{"compound": "Si dangling bond (two O neighbors and one Si neighbor) near the interface between SiO2 and Si0.75Ge0.25(110) pseudomorphically strained to Si", "system": "1.4 Å into the amorphous SiO2 from interface 1, total charge 0, reaction: Si-F + H2O → Si-OH + HF", "method": "r2SCAN+rVV10 + transition-state theory with a kT/h prefactor", "remark": "one path at one site in one model; an end point may not be fully relaxed; more than one step, with one saddle converged; the reactants have a lower arrangement; not checked against measurements", "log₁₀ of the forward reaction rate (s⁻¹) including zero-point energy at 125 °C": 7.2, "log₁₀ of the forward reaction rate (s⁻¹) including zero-point energy at 400 °C": 9.8}
{"compound": "a Ge dangling bond (backed by two Si and one Ge) near the interface of SiO2 on relaxed Si0.5Ge0.5(001)", "system": "0.5 Å into the Si0.5Ge0.5 from interface 2, total charge 0, reaction: Ge-H + HCl → Ge-Cl + H2", "method": "r2SCAN + transition-state theory with a kT/h prefactor", "remark": "one path at one site in one model; the start differs between HSE06 and r2SCAN; not checked against measurements", "log₁₀ of the forward reaction rate (s⁻¹) including zero-point energy at 125 °C": 5.7, "log₁₀ of the forward reaction rate (s⁻¹) including zero-point energy at 400 °C": 8.9}
{"compound": "O vacancy close to the Si(001)/SiO2 interface", "system": "0.0 Å into the Si from interface 1, total charge 0, reaction: Si-Si + NH3 → Si-NH2 + H-Si", "method": "r2SCAN + transition-state theory with a kT/h prefactor", "remark": "one path at one site in one model; the bonds that change differ from those named; may include a change elsewhere in the stack; more than one step, with one saddle converged; not checked against measurements", "log₁₀ of the forward reaction rate (s⁻¹) including zero-point energy at 125 °C": -10.0, "log₁₀ of the forward reaction rate (s⁻¹) including zero-point energy at 400 °C": -0.4, "log10 of the backward rate constant in s⁻¹, including ZPE correction, at 125 °C": -4.3, "log10 of the backward rate constant in s⁻¹, including ZPE correction, at 400 °C": 2.9}
{"compound": "O vacancy near the SiO2/4H-SiC interface on the polar basal-plane faces", "system": "5.6 Å into the amorphous SiO2 from interface 2, the C face, (000-1), of 4H-SiC against SiO2, total charge 0, reaction: Si-Si + a free H atom → Si• + H-Si, or a bridge of H", "method": "RPBE + transition-state theory with a kT/h prefactor", "remark": "one path at one site in one model; not checked against measurements", "log₁₀ of the forward reaction rate (s⁻¹) including zero-point energy at 125 °C": 9.6, "log₁₀ of the forward reaction rate (s⁻¹) including zero-point energy at 400 °C": 11.2, "log10 of the backward rate constant in s⁻¹, including ZPE correction, at 125 °C": 2.0, "log10 of the backward rate constant in s⁻¹, including ZPE correction, at 400 °C": 6.7}